Relaxed structures from a DFT study of Y on Al's site next to Y on Al's site in Al2O3 (R-3c)

They can include metastable forms and reference structures, such as a clean host or a free molecule. Learned potentials proposed many of the starting structures, and made any amorphous part.

A periodic cell (Al74O114Y2, charge +1, net moment 1 μB), relaxed in HSE06:
190
Lattice="4.7529 10.9763 -4.3267 7.1293 -9.6043 -4.3267 -11.8822 -1.372 -4.3267" pbc="T T T"
O -0.747 -1.49 -11.881
O 1.616 0.128 -11.875
O -0.925 1.375 -11.903
Al -0.027 -0.001 -11.041
Al 0.004 -2.731 -10.571
Al -2.373 1.375 -10.576
Al 2.347 1.359 -10.561
O 3.117 -2.831 -9.764
O 5.472 -1.257 -9.767
O 3.299 -0.001 -9.769
O 5.473 1.256 -9.762
O 3.116 2.83 -9.768
O -1.647 -5.369 -9.735
O -3.828 -4.108 -9.732
O 0.932 -4.086 -9.728
O -1.646 -2.855 -9.735
O -4.016 -1.258 -9.742
O 0.725 -1.254 -9.73
O -1.459 0.001 -9.737
O -4.013 1.284 -9.747
O 0.719 1.257 -9.727
O -1.643 2.836 -9.727
O -3.823 4.121 -9.729
O 0.936 4.085 -9.732
O -1.638 5.317 -9.717
Al -4.763 -5.469 -8.884
Al 0.002 -5.437 -8.892
Al -2.365 -1.37 -8.899
Al 2.378 -1.369 -8.9
Al 7.121 -1.374 -8.905
Al 0.004 2.729 -8.878
Al 4.753 2.745 -8.904
Al -4.741 2.774 -8.894
Al -2.386 6.75 -8.859
Al -4.7 0.078 -8.471
Al -4.787 -8.205 -8.403
Al -2.376 -4.13 -8.423
Al 2.38 -4.107 -8.409
Al 0.009 -0.003 -8.4
Al 4.745 0.003 -8.414
Al 9.499 0.006 -8.41
Al -2.349 4.086 -8.405
Al 2.378 4.094 -8.406
Al -4.857 8.233 -8.419
O -0.891 -9.634 -7.695
O -5.563 -1.404 -7.699
O -3.102 8.188 -7.718
O -3.109 -8.34 -7.581
O -0.73 -6.751 -7.592
O -3.293 -5.497 -7.571
O 1.457 -5.477 -7.565
O -5.475 -4.241 -7.582
O -0.731 -4.229 -7.578
O 4.013 -4.215 -7.567
O -3.1 -2.638 -7.581
O 1.65 -2.631 -7.581
O 6.399 -2.624 -7.58
O -0.926 -1.376 -7.575
O 3.841 -1.386 -7.602
O 8.576 -1.351 -7.571
O -7.361 -0.112 -7.554
O -3.098 -0.104 -7.577
O 1.662 -0.116 -7.577
O 6.397 -0.113 -7.591
O -5.396 1.546 -7.58
O -0.729 1.476 -7.573
O 4.027 1.487 -7.59
O 8.773 1.485 -7.572
O 1.461 2.729 -7.569
O 6.21 2.741 -7.59
O -3.265 2.763 -7.556
O -5.465 4.028 -7.576
O -0.714 3.99 -7.564
O 4.036 4.005 -7.595
O 8.778 4.006 -7.563
O -7.85 5.593 -7.567
O -3.102 5.596 -7.566
O 1.659 5.578 -7.564
O -5.684 6.859 -7.56
O -5.49 -6.747 -7.55
O -0.925 6.82 -7.521
Al 7.123 1.372 -6.761
Al -7.134 -6.868 -6.719
Al -2.366 -6.861 -6.726
Al 2.39 -6.832 -6.708
Al -4.659 -2.871 -6.683
Al 0.001 -2.749 -6.735
Al 4.754 -2.744 -6.737
Al 9.513 -2.709 -6.734
Al -2.359 1.375 -6.723
Al 2.385 1.368 -6.691
Al -6.993 1.502 -6.698
Al -4.756 5.507 -6.724
Al 0.014 5.46 -6.711
Al 4.751 5.481 -6.738
Al -2.381 9.601 -6.727
Al 0.01 -5.493 -6.25
Al -2.378 -1.376 -6.258
Al 2.38 -1.381 -6.266
Al 7.144 -1.378 -6.27
Al -9.543 2.798 -6.253
Al 4.76 2.754 -6.271
Al 7.119 6.826 -6.255
Al 2.366 6.852 -6.251
Al 2.374 -9.567 -6.227
Al -4.741 -5.538 -6.235
Al 4.732 -5.459 -6.239
Al 0.012 2.728 -6.241
Al -4.693 2.789 -6.241
Al -2.349 6.833 -6.224
Y -7.121 -1.397 -5.731
O -9.149 -1.444 -5.469
O 3.186 0.076 -5.474
O -8.592 1.312 -5.524
O 3.119 2.697 -5.455
O 3.113 -8.11 -5.388
O 0.925 -6.859 -5.41
O 5.645 -6.838 -5.393
O -1.627 -5.633 -5.413
O 3.097 -5.593 -5.4
O 7.838 -5.577 -5.363
O -3.927 -4.081 -5.416
O -8.781 -3.997 -5.425
O 0.717 -4.014 -5.415
O 5.47 -3.998 -5.397
O -6.026 -3.072 -5.386
O -1.464 -2.759 -5.423
O 3.291 -2.753 -5.416
O -4.053 -1.503 -5.428
O 0.716 -1.506 -5.428
O 5.506 -1.511 -5.424
O -1.671 0.103 -5.413
O -6.2 0.41 -5.35
O 0.885 1.33 -5.437
O -3.778 1.415 -5.391
O 5.709 1.376 -5.45
O -1.625 2.643 -5.39
O -6.384 2.746 -5.42
O 0.724 4.238 -5.413
O 5.492 4.227 -5.411
O -4.008 4.258 -5.399
O -1.452 5.479 -5.387
O 3.308 5.503 -5.416
O 0.722 6.749 -5.409
O 5.478 6.733 -5.406
O 3.061 8.33 -5.394
O 0.887 9.607 -5.432
Al 4.747 -8.228 -4.555
Al -2.331 -4.156 -4.566
Al 2.359 -4.121 -4.572
Al -0.042 -0.038 -4.594
Al 4.818 -0.048 -4.636
Al 2.368 4.169 -4.598
Al 4.7 8.187 -4.555
Al -4.646 0.045 -4.528
Al -9.603 0.056 -4.537
Al -2.368 4.125 -4.548
Al 2.378 -6.862 -4.079
Al -4.725 -2.826 -4.052
Al 4.727 -2.752 -4.083
Al -0.029 -2.749 -4.095
Al -7.061 1.428 -4.054
Al -2.35 1.402 -4.078
Al 0.004 5.498 -4.072
Al 4.765 5.485 -4.096
Y 2.463 1.352 -3.741
O -0.926 -4.128 -3.251
O 1.615 -2.923 -3.253
O -5.526 -1.279 -3.346
O -0.836 -1.305 -3.267
O 3.966 -1.255 -3.283
O 3.835 4.101 -3.262
O 1.665 5.461 -3.258
O 1.649 -5.397 -3.24
O 3.826 -4.121 -3.234
O -3.115 -2.882 -3.239
O 1.264 -0.257 -3.232
O -3.299 0.008 -3.237
O -5.448 1.287 -3.182
O -0.727 1.26 -3.239
O -3.099 2.87 -3.231
O 1.5 3.101 -3.213
O -0.952 4.153 -3.222
Al 2.303 -1.484 -2.412
Al -2.419 -1.396 -2.397
Al -0.078 2.784 -2.37
Al -0.061 -0.058 -1.917
O 0.823 -1.456 -1.06
O -1.682 -0.119 -1.072
O 0.679 1.504 -1.119

A periodic cell (Al74O114Y2), relaxed in HSE06:
190
Lattice="4.7529 10.9763 -4.3267 7.1293 -9.6043 -4.3267 -11.8822 -1.372 -4.3267" pbc="T T T"
O -0.723 -1.474 -11.9
O 1.65 0.103 -11.903
O -0.924 1.368 -11.909
Al -0.004 0.003 -11.052
Al 0.019 -2.726 -10.565
Al -2.377 1.382 -10.576
Al 2.394 1.362 -10.565
O -1.646 -2.746 -9.758
O 0.739 1.276 -9.759
O 3.102 2.858 -9.761
O 0.925 4.109 -9.754
O -1.462 -5.074 -9.71
O -3.814 -4.125 -9.739
O 0.968 -4.083 -9.717
O 3.119 -2.843 -9.729
O -4.013 -1.254 -9.747
O 5.478 -1.257 -9.737
O 0.74 -1.242 -9.734
O -1.441 0.029 -9.739
O 3.299 -0.004 -9.73
O -4.011 1.259 -9.738
O 5.474 1.259 -9.732
O -1.652 2.857 -9.731
O -3.832 4.107 -9.725
O -1.66 5.377 -9.714
Al -4.838 -5.429 -8.853
Al 0.085 -5.446 -8.86
Al 2.384 -1.365 -8.885
Al 7.124 -1.361 -8.9
Al -2.365 -1.326 -8.899
Al -4.738 2.733 -8.894
Al -0.001 2.742 -8.894
Al 4.748 2.745 -8.897
Al -2.377 6.852 -8.879
Al -4.827 -8.218 -8.391
Al -2.328 -4.058 -8.412
Al 2.392 -4.086 -8.406
Al -4.731 -0.02 -8.419
Al 0.016 0.009 -8.406
Al 4.747 0.008 -8.402
Al 9.513 0.012 -8.419
Al -2.369 4.119 -8.401
Al 2.374 4.11 -8.41
Al -4.761 8.196 -8.4
O -3.098 -8.32 -7.658
O -0.761 -6.77 -7.668
O -3.272 -5.512 -7.65
O 1.462 -5.484 -7.567
O -5.494 -4.237 -7.56
O 3.999 -4.21 -7.556
O -3.074 -2.633 -7.568
O 1.654 -2.621 -7.565
O 6.399 -2.62 -7.571
O -5.575 -1.451 -7.596
O -0.908 -1.358 -7.566
O 3.84 -1.38 -7.582
O 8.575 -1.325 -7.579
O -3.089 -0.112 -7.577
O 1.661 -0.106 -7.576
O 6.397 -0.105 -7.574
O -5.399 1.488 -7.572
O -0.736 1.491 -7.595
O 4.021 1.497 -7.581
O 8.776 1.489 -7.576
O 1.449 2.742 -7.587
O 6.205 2.745 -7.58
O -3.275 2.755 -7.563
O -5.471 4.001 -7.562
O -0.725 4.009 -7.578
O 4.033 4.018 -7.604
O 8.766 4.003 -7.564
O -7.827 5.616 -7.583
O -3.104 5.598 -7.562
O 1.648 5.595 -7.586
O -0.927 6.856 -7.575
O -3.106 8.118 -7.577
O -0.918 -9.637 -7.547
O -5.519 -6.744 -7.509
O -0.698 -4.211 -7.526
O -7.515 -0.149 -7.549
O -5.664 6.854 -7.549
Al 9.536 -2.643 -6.765
Al -7.155 -6.864 -6.706
Al -2.375 -6.861 -6.732
Al 2.366 -6.868 -6.724
Al -4.708 -2.776 -6.726
Al 0.014 -2.728 -6.713
Al 4.75 -2.735 -6.728
Al -6.993 1.363 -6.725
Al -2.365 1.371 -6.735
Al 2.376 1.38 -6.696
Al 7.128 1.378 -6.734
Al -4.744 5.49 -6.719
Al -0.001 5.492 -6.733
Al 4.746 5.484 -6.734
Al -2.367 9.585 -6.715
Al -2.367 -1.383 -6.256
Al 2.386 -1.363 -6.251
Al 7.141 -1.37 -6.258
Al -0.001 2.748 -6.255
Al 4.748 2.755 -6.259
Al 2.369 6.862 -6.254
Al 2.36 -9.605 -6.246
Al -4.777 -5.513 -6.231
Al 0 -5.466 -6.235
Al 4.703 -5.468 -6.242
Al -7.048 -1.394 -6.241
Al -4.713 2.757 -6.249
Al 7.116 6.824 -6.242
Al -2.374 6.86 -6.243
Y -9.532 2.79 -5.911
O 3.18 0.082 -5.464
O 0.852 1.325 -5.474
O 3.09 2.72 -5.478
O 3.073 -8.126 -5.401
O 0.9 -6.861 -5.431
O 5.57 -6.913 -5.427
O -1.653 -5.608 -5.432
O 3.077 -5.601 -5.4
O -8.782 -4.039 -5.395
O -4.016 -4.034 -5.428
O 0.73 -4.007 -5.391
O 5.42 -3.983 -5.389
O -6.19 -2.769 -5.4
O -1.455 -2.753 -5.41
O 3.278 -2.735 -5.392
O -8.775 -1.524 -5.45
O -3.996 -1.514 -5.396
O 0.721 -1.5 -5.414
O 5.501 -1.502 -5.413
O -6.285 0.071 -5.38
O -1.672 0.106 -5.419
O -8.441 1.077 -5.447
O -3.816 1.377 -5.403
O 5.7 1.377 -5.425
O -6.396 2.629 -5.418
O -1.646 2.639 -5.404
O -4.019 4.236 -5.401
O 5.502 4.226 -5.422
O 0.71 4.266 -5.436
O -1.466 5.499 -5.406
O 3.311 5.506 -5.421
O 5.483 6.736 -5.401
O 0.708 6.776 -5.438
O 3.091 8.338 -5.4
O 0.913 9.612 -5.413
O 7.503 -5.592 -5.343
Al 4.709 -8.254 -4.565
Al -2.375 -4.125 -4.571
Al 2.363 -4.118 -4.553
Al -4.693 -0.023 -4.553
Al -0.051 -0.041 -4.594
Al 4.823 -0.022 -4.597
Al -2.379 4.128 -4.563
Al 2.352 4.197 -4.565
Al 4.742 8.21 -4.554
Al -9.508 -0.091 -4.539
Al 2.366 -6.863 -4.083
Al -4.756 -2.756 -4.082
Al -0.014 -2.753 -4.074
Al 4.715 -2.74 -4.081
Al -7.091 1.299 -4.086
Al -2.385 1.383 -4.093
Al -0.002 5.512 -4.09
Al 4.769 5.467 -4.093
Y 2.38 1.396 -3.775
O -0.818 -1.304 -3.257
O -0.739 1.24 -3.257
O 1.385 3.121 -3.276
O 3.887 4.042 -3.303
O 1.673 5.543 -3.322
O 1.643 -5.395 -3.241
O -0.929 -4.126 -3.25
O 3.817 -4.121 -3.231
O -3.119 -2.875 -3.249
O 1.633 -2.906 -3.225
O -5.47 -1.275 -3.229
O 4.019 -1.257 -3.242
O 1.299 -0.269 -3.204
O -3.301 0.006 -3.241
O -5.476 1.255 -3.232
O -3.128 2.859 -3.249
O -1 4.161 -3.245
Al 2.375 -1.465 -2.365
Al -2.417 -1.391 -2.405
Al -0.154 2.769 -2.4
Al -0.036 -0.064 -1.918
O 0.758 1.484 -1.154
O -1.664 -0.121 -1.076
O 0.91 -1.407 -1.034

A periodic cell (Al74O114Y2, charge -1, net moment 1 μB), relaxed in HSE06:
190
Lattice="4.7529 10.9763 -4.3267 7.1293 -9.6043 -4.3267 -11.8822 -1.372 -4.3267" pbc="T T T"
O -0.725 -1.472 -11.897
O 1.653 0.106 -11.901
O -0.923 1.369 -11.913
Al -0.001 0.004 -11.052
Al 0.011 -2.734 -10.566
Al -2.379 1.377 -10.575
Al 2.398 1.359 -10.553
O -1.645 -2.776 -9.754
O 0.735 1.268 -9.754
O 0.922 4.107 -9.75
O -1.507 -5.16 -9.711
O -3.825 -4.12 -9.74
O 0.954 -4.092 -9.722
O 3.108 -2.844 -9.732
O -4.013 -1.255 -9.746
O 5.475 -1.261 -9.731
O 0.735 -1.247 -9.735
O -1.446 0.019 -9.741
O 3.296 -0.012 -9.71
O -4.012 1.259 -9.734
O 5.483 1.255 -9.714
O -1.655 2.853 -9.736
O 3.101 2.857 -9.745
O -3.832 4.109 -9.729
O -1.66 5.377 -9.721
Al 0.056 -5.472 -8.877
Al -4.819 -5.441 -8.866
Al 2.377 -1.369 -8.878
Al 7.124 -1.362 -8.894
Al -2.368 -1.346 -8.899
Al -4.746 2.732 -8.891
Al -0.004 2.743 -8.897
Al 4.747 2.744 -8.889
Al -2.376 6.853 -8.883
Al -4.811 -8.219 -8.399
Al -2.333 -4.096 -8.425
Al 2.371 -4.092 -8.409
Al -4.741 -0.018 -8.406
Al 0.011 0.01 -8.406
Al 4.742 0.008 -8.389
Al 9.51 0.006 -8.411
Al -2.378 4.118 -8.408
Al 2.372 4.111 -8.415
Al -4.759 8.206 -8.401
O -3.101 -8.331 -7.625
O -0.72 -6.753 -7.586
O -3.289 -5.508 -7.618
O 1.463 -5.484 -7.568
O -5.492 -4.243 -7.564
O 3.975 -4.2 -7.554
O -3.068 -2.644 -7.574
O 1.647 -2.62 -7.568
O 6.393 -2.621 -7.575
O -5.563 -1.46 -7.596
O -0.909 -1.36 -7.569
O 3.836 -1.383 -7.579
O 8.578 -1.334 -7.572
O -3.092 -0.116 -7.576
O 1.655 -0.109 -7.574
O 6.396 -0.107 -7.568
O -5.416 1.491 -7.566
O -0.748 1.493 -7.605
O 4.019 1.499 -7.574
O 8.775 1.488 -7.572
O 1.443 2.743 -7.593
O 6.206 2.744 -7.574
O -3.28 2.752 -7.565
O -5.462 4.011 -7.575
O -0.737 4.012 -7.593
O 4.034 4.022 -7.609
O 8.764 4.001 -7.562
O -7.829 5.621 -7.584
O -3.108 5.6 -7.568
O 1.646 5.607 -7.601
O -5.665 6.858 -7.551
O -0.932 6.86 -7.583
O -3.106 8.116 -7.571
O -0.903 -9.653 -7.485
O -5.52 -6.751 -7.512
O -0.703 -4.212 -7.537
O -7.503 -0.165 -7.53
Al 9.53 -2.69 -6.752
Al -0.008 5.502 -6.755
Al -7.152 -6.865 -6.711
Al -2.371 -6.862 -6.735
Al 2.369 -6.86 -6.716
Al -4.703 -2.784 -6.732
Al 0.009 -2.735 -6.718
Al 4.746 -2.734 -6.727
Al -7.043 1.362 -6.702
Al -2.369 1.37 -6.736
Al 2.367 1.379 -6.678
Al 7.126 1.376 -6.724
Al -4.749 5.489 -6.721
Al 4.745 5.491 -6.746
Al -2.36 9.575 -6.696
Al -2.364 -1.383 -6.26
Al 7.14 -1.372 -6.255
Al -4.727 2.75 -6.251
Al -0.009 2.757 -6.261
Al 4.747 2.76 -6.255
Al 2.362 6.874 -6.264
Al 2.366 -9.606 -6.236
Al -4.77 -5.515 -6.243
Al -0.005 -5.479 -6.247
Al 4.692 -5.455 -6.243
Al -7.036 -1.384 -6.232
Al 2.385 -1.357 -6.245
Al 7.12 6.832 -6.245
Al -2.384 6.86 -6.245
Y -9.56 2.642 -6.093
O 3.183 0.083 -5.466
O 0.832 1.33 -5.498
O 3.084 2.734 -5.496
O 0.698 4.302 -5.501
O 3.312 5.523 -5.453
O 0.696 6.793 -5.458
O 3.078 -8.127 -5.393
O 0.911 -6.861 -5.415
O 5.556 -6.911 -5.435
O -1.655 -5.604 -5.425
O 3.076 -5.598 -5.397
O -8.781 -4.031 -5.397
O -4.018 -4.031 -5.426
O 0.727 -4.009 -5.397
O 5.419 -3.979 -5.388
O -6.186 -2.77 -5.399
O -1.454 -2.752 -5.415
O 3.274 -2.734 -5.391
O -8.766 -1.513 -5.437
O -3.987 -1.518 -5.394
O 0.719 -1.5 -5.414
O 5.497 -1.498 -5.412
O -6.261 0.056 -5.366
O -1.67 0.106 -5.421
O -3.812 1.375 -5.403
O 5.697 1.38 -5.419
O -6.372 2.635 -5.409
O -1.652 2.647 -5.405
O -4.025 4.237 -5.408
O 5.512 4.238 -5.443
O -1.48 5.505 -5.413
O 5.485 6.749 -5.407
O 3.092 8.342 -5.402
O 0.918 9.614 -5.405
O 7.498 -5.598 -5.349
O -8.35 1.137 -5.247
Al 4.712 -8.253 -4.562
Al -2.373 -4.123 -4.577
Al 2.359 -4.114 -4.555
Al -4.684 -0.029 -4.552
Al -0.038 -0.029 -4.596
Al 4.804 -0.017 -4.583
Al -2.396 4.136 -4.566
Al 2.337 4.215 -4.624
Al 4.742 8.22 -4.552
Al -9.477 -0.069 -4.525
Al 2.364 -6.864 -4.079
Al -4.754 -2.754 -4.086
Al -0.012 -2.744 -4.079
Al 4.722 -2.74 -4.081
Al -2.389 1.384 -4.097
Al -0.013 5.509 -4.108
Al 4.78 5.489 -4.108
Al -7.067 1.305 -4.019
Y 2.361 1.453 -3.75
O 1.221 3.164 -3.437
O 3.922 4.089 -3.355
O 1.664 5.558 -3.376
O -0.926 -4.116 -3.259
O -3.116 -2.867 -3.251
O -0.815 -1.302 -3.257
O -0.756 1.236 -3.252
O -3.137 2.86 -3.253
O 1.645 -5.387 -3.244
O 3.818 -4.12 -3.232
O 1.635 -2.898 -3.227
O -5.462 -1.281 -3.216
O 4.023 -1.266 -3.237
O 1.298 -0.258 -3.199
O -3.296 0.004 -3.238
O -5.455 1.252 -3.209
O -1.045 4.189 -3.244
Al -2.408 -1.386 -2.402
Al 2.379 -1.447 -2.371
Al -0.197 2.784 -2.424
Al -0.027 -0.051 -1.918
O 0.772 1.507 -1.158
O -1.658 -0.12 -1.072
O 0.912 -1.398 -1.03

A periodic cell (Al74O114Y2, charge +1, net moment 1 μB), relaxed in DD-r2SCAN (32.2% exact exchange):
190
Lattice="4.7188 10.8976 -4.2966 7.0782 -9.5354 -4.2966 -11.797 -1.3622 -4.2966" pbc="T T T"
O -0.743 -1.479 -11.799
O 1.603 0.126 -11.794
O -0.918 1.364 -11.823
Al -0.028 -0.003 -10.964
Al 0.004 -2.712 -10.499
Al 2.327 1.349 -10.489
Al -2.353 1.366 -10.508
O -1.635 -5.331 -9.668
O -3.802 -4.076 -9.664
O 0.925 -4.057 -9.662
O -1.633 -2.834 -9.669
O 3.095 -2.809 -9.699
O -3.987 -1.249 -9.671
O 0.72 -1.246 -9.664
O 5.432 -1.249 -9.702
O -1.45 0 -9.671
O 3.274 -0.001 -9.704
O 0.713 1.248 -9.661
O 5.432 1.248 -9.697
O -3.981 1.282 -9.685
O -1.631 2.816 -9.662
O 3.095 2.807 -9.703
O -3.795 4.093 -9.663
O 0.93 4.052 -9.665
O -1.625 5.278 -9.65
Al -4.728 -5.429 -8.822
Al 0.002 -5.4 -8.833
Al -2.345 -1.362 -8.836
Al 2.36 -1.359 -8.837
Al 7.068 -1.363 -8.843
Al 0.003 2.708 -8.814
Al 4.719 2.725 -8.841
Al -4.706 2.759 -8.834
Al -2.368 6.7 -8.801
Al -2.357 -4.102 -8.366
Al 2.362 -4.078 -8.353
Al 4.708 0.004 -8.356
Al 9.43 0.006 -8.353
Al -4.654 0.093 -8.426
Al -4.828 8.173 -8.365
Al -4.753 -8.147 -8.348
Al 0.009 -0.002 -8.342
Al -2.331 4.057 -8.348
Al 2.361 4.062 -8.348
O -0.88 -9.57 -7.655
O -5.47 -1.429 -7.673
O -3.08 8.134 -7.674
O -3.087 -8.282 -7.529
O -5.451 -6.702 -7.498
O -0.724 -6.705 -7.542
O -3.267 -5.46 -7.518
O 1.447 -5.439 -7.516
O -5.432 -4.215 -7.528
O -0.725 -4.2 -7.526
O 3.982 -4.182 -7.514
O -3.073 -2.624 -7.527
O 1.638 -2.613 -7.53
O 6.351 -2.603 -7.527
O -0.918 -1.367 -7.524
O 3.813 -1.374 -7.549
O 8.513 -1.339 -7.518
O -7.301 -0.126 -7.499
O -3.074 -0.1 -7.526
O 1.65 -0.114 -7.524
O 6.349 -0.111 -7.54
O -5.352 1.534 -7.532
O -0.725 1.466 -7.522
O 3.997 1.476 -7.535
O 8.709 1.474 -7.521
O -3.24 2.744 -7.505
O 1.452 2.709 -7.516
O 6.166 2.722 -7.54
O -5.427 3.999 -7.526
O -0.71 3.963 -7.512
O 4.007 3.977 -7.542
O 8.715 3.979 -7.514
O 1.647 5.537 -7.511
O -7.795 5.551 -7.515
O -3.081 5.557 -7.515
O -5.643 6.809 -7.508
O -0.918 6.771 -7.469
Al -7.084 -6.819 -6.674
Al -2.346 -6.813 -6.68
Al 2.373 -6.784 -6.662
Al 0.002 -2.731 -6.688
Al 4.717 -2.721 -6.688
Al 9.443 -2.688 -6.686
Al -2.341 1.368 -6.676
Al 7.071 1.363 -6.719
Al -6.943 1.472 -6.667
Al 0.013 5.42 -6.664
Al 4.717 5.441 -6.691
Al -4.722 5.467 -6.678
Al -2.365 9.533 -6.679
Al -4.611 -2.87 -6.624
Al 2.365 1.358 -6.634
Al 2.356 -9.497 -6.187
Al -4.707 -5.507 -6.194
Al 0.011 -5.454 -6.21
Al 4.697 -5.418 -6.198
Al -2.358 -1.366 -6.217
Al 2.361 -1.369 -6.222
Al 7.09 -1.366 -6.226
Al 0.013 2.708 -6.197
Al 4.724 2.733 -6.227
Al -9.473 2.779 -6.212
Al -4.663 2.768 -6.2
Al -2.333 6.783 -6.183
Al 2.348 6.802 -6.208
Al 7.067 6.777 -6.214
Y -7.08 -1.383 -5.665
O -8.534 1.297 -5.491
O 3.091 -8.052 -5.353
O 0.918 -6.81 -5.375
O 5.603 -6.787 -5.358
O -1.614 -5.595 -5.376
O 3.075 -5.551 -5.365
O -3.895 -4.061 -5.375
O -8.718 -3.967 -5.389
O 0.713 -3.987 -5.379
O 5.432 -3.967 -5.36
O -5.979 -3.053 -5.353
O -1.455 -2.741 -5.386
O 3.266 -2.731 -5.378
O -4.023 -1.494 -5.393
O 0.709 -1.497 -5.393
O 5.465 -1.491 -5.381
O -9.098 -1.432 -5.438
O -1.658 0.102 -5.377
O 3.158 0.075 -5.431
O 0.875 1.323 -5.399
O -3.75 1.406 -5.355
O 5.673 1.367 -5.412
O -1.613 2.626 -5.353
O -6.342 2.724 -5.39
O 3.097 2.678 -5.414
O -3.98 4.227 -5.364
O 0.717 4.209 -5.377
O 5.453 4.196 -5.374
O -1.444 5.441 -5.351
O 3.283 5.463 -5.379
O 0.715 6.702 -5.372
O 5.439 6.684 -5.369
O 3.037 8.269 -5.356
O 0.878 9.539 -5.396
O 7.782 -5.535 -5.326
O -6.144 0.41 -5.32
Al -0.039 -0.036 -4.565
Al 4.771 -0.035 -4.595
Al 2.349 4.138 -4.566
Al 4.713 -8.168 -4.526
Al -2.311 -4.129 -4.532
Al 2.343 -4.091 -4.541
Al -4.609 0.045 -4.498
Al -9.538 0.056 -4.506
Al -2.352 4.096 -4.517
Al 4.664 8.125 -4.523
Al 2.36 -6.812 -4.054
Al -0.029 -2.729 -4.068
Al 4.697 -2.73 -4.054
Al -2.333 1.393 -4.052
Al 4.728 5.443 -4.068
Al -4.692 -2.808 -4.022
Al -7.007 1.421 -4.038
Al 0.003 5.46 -4.045
Y 2.448 1.346 -3.685
O -5.489 -1.271 -3.327
O 3.944 -1.248 -3.254
O 1.637 -5.359 -3.218
O -0.918 -4.099 -3.228
O 3.8 -4.091 -3.213
O -3.094 -2.862 -3.217
O 1.604 -2.903 -3.232
O -0.835 -1.298 -3.246
O 1.251 -0.265 -3.214
O -3.275 0.007 -3.216
O -5.409 1.278 -3.162
O -0.722 1.252 -3.217
O -3.078 2.849 -3.21
O 1.48 3.089 -3.193
O -0.948 4.126 -3.2
O 3.806 4.068 -3.241
O 1.652 5.427 -3.237
Al 2.286 -1.475 -2.397
Al -2.404 -1.387 -2.381
Al -0.081 2.767 -2.355
Al -0.063 -0.061 -1.908
O 0.811 -1.45 -1.053
O -1.671 -0.118 -1.066
O 0.673 1.494 -1.116
